According to N12, intermetallic Pd2CuIn (I4/mmm) has an E_f of -0.5 eV per atom.